compound; symmetry; functional; result
Ir4Ca3Si4; I-43m; DFT (r2SCAN); "bare plasma frequency ωpl 2.21 eV; rms band velocity at the Fermi level 2.62 ×10⁵ m/s; electrical resistivity times electron MFP 33.3 ×10⁻¹⁶ Ω m²"
RhNi3Ti3; P63/m; DFT (r2SCAN); "bare plasma frequency ωpl 2.44 eV; rms band velocity at the Fermi level 2.02 ×10⁵ m/s; electrical resistivity times electron MFP 19.1 ×10⁻¹⁶ Ω m²; minimum plasma frequency 2.08 eV; ωp,max 3.03 eV; best-axis ρλ 11.8 ×10⁻¹⁶ Ω m²"
Ca2Pt6P; C2/m; DFT (r2SCAN); "bare plasma frequency ωpl 4.10 eV; rms band velocity at the Fermi level 5.33 ×10⁵ m/s; electrical resistivity times electron MFP 16.3 ×10⁻¹⁶ Ω m²; minimum plasma frequency 3.55 eV; ωp,max 4.85 eV; best-axis ρλ 11.7 ×10⁻¹⁶ Ω m²"
Ni3ZnN; Pm-3m; DFT (r2SCAN); "bare plasma frequency ωpl 3.74 eV; rms band velocity at the Fermi level 3.47 ×10⁵ m/s; electrical resistivity times electron MFP 12.8 ×10⁻¹⁶ Ω m²"
In4CuRh3; I4/mmm; DFT (r2SCAN); "bare plasma frequency ωpl 4.71 eV; rms band velocity at the Fermi level 5.90 ×10⁵ m/s; electrical resistivity times electron MFP 14.3 ×10⁻¹⁶ Ω m²; minimum plasma frequency 4.51 eV; ωp,max 5.07 eV; best-axis ρλ 12.4 ×10⁻¹⁶ Ω m²"
AlTaMn2; P4/mmm; DFT (r2SCAN); "bare plasma frequency ωpl 4.41 eV; rms band velocity at the Fermi level 4.35 ×10⁵ m/s; electrical resistivity times electron MFP 11.5 ×10⁻¹⁶ Ω m²; minimum plasma frequency 4.07 eV; ωp,max 4.57 eV; best-axis ρλ 11.4 ×10⁻¹⁶ Ω m²"
Nb6MnFe; I4/mmm; DFT (r2SCAN); "bare plasma frequency ωpl 4.64 eV; rms band velocity at the Fermi level 3.95 ×10⁵ m/s; electrical resistivity times electron MFP 9.67 ×10⁻¹⁶ Ω m²; minimum plasma frequency 3.40 eV; ωp,max 5.15 eV; best-axis ρλ 7.92 ×10⁻¹⁶ Ω m²"
RuEuGe; P4/nmm; DFT (r2SCAN); "bare plasma frequency ωpl 1.94 eV; rms band velocity at the Fermi level 2.30 ×10⁵ m/s; electrical resistivity times electron MFP 32.7 ×10⁻¹⁶ Ω m²; minimum plasma frequency 1.70 eV; ωp,max 2.04 eV; best-axis ρλ 29.5 ×10⁻¹⁶ Ω m²"